Simulation summary

r2SCAN+rVV10 gives a titanium substitutional on niobium (site 1 of 3) in Nb₅WC₂N₄ (space group No. 44) (on 1 of 10 sublattice sites) an average DOS within approximately ±0.4 eV of the Fermi level of 0.373 states/eV per atom.
GGA-PBEsol gives TaNi₅ (space group No. 12) a bulk modulus B0 of 239 GPa.
optB86b-vdW predicts that a neutral N vacancy (site 6 of 6) in ScAl2N3 (space group P3m1) (48-atom cell) (remark: doubtful: the moment doesn't fit the electron count, so bands are partly filled on this k-mesh) has a total magnetization of the cell of 0.626 μB and a largest atomic spin magnetic moment of 0.045 μB.
r²SCAN gives Sr₂Zn₃O₅ (space group No. 71) a lattice parameter a of 3.361 Å, a unit-cell edge length b of 4.200 Å and a length of lattice vector c of 18.30 Å.
PBE0 predicts that Mg₂Hg₈SeS₇Te₂ (space group No. 5) has a calculated band gap Eg of 0.88 eV.
optB88-vdW gives a neutral vacancy on the selenium sublattice (site 4 of 8) in Ta₃WSe₈ (space group No. 8) (supercell of 36 atoms) an average DOS within approximately ±0.4 eV of the Fermi level of 0.354 states/eV per atom.
r²SCAN predicts that a neutral P-on-Al antisite (next to 4 P) in Al5NP4 (space group I-4) (30-atom cell, from the pure elements) has an E_f of 3.42 eV.
PBEsol+DMFT predicts that Na2CoSe2 (space group Ibam) (remark: not the ground state) has a largest local d moment surviving at long times in the paramagnet of 1.832 μB and a largest unscreened (instantaneous) d-shell local moment of 2.060 μB.
r²SCAN predicts that the (110) surface of Fr2NiCl6 (space group Fm-3m) (7.3 Å film) has a calculated smallest direct gap of 1.128 eV.
In experiments on MnGaGe (P4/nmm), the ordered moment is 1.66 μB (Cu2Sb type, for Mn, M(I) site). r2SCAN+rVV10 gives MnGaGe (space group P4/nmm) an average DOS within approximately ±0.4 eV of the Fermi level of 0.443 states/eV per atom, a spin polarisation in the vicinity of the Fermi level of -23.54 % and a largest atomic spin magnetic moment of 3.414 μB.
r²SCAN predicts that the Ag₂GaS₃(010) surface (space group No. 9) (film thickness 12.0 Å) has an E_surf of 0.48 J/m^2.
GAM gives a tin substitutional on arsenic (5-fold site) in LaIrPdAs₂ (space group No. 129) (on 1 of 16 sublattice sites) (remark: doubtful: it includes the strain energy of another functional's geometry) an energy of substitution of 0.29 eV.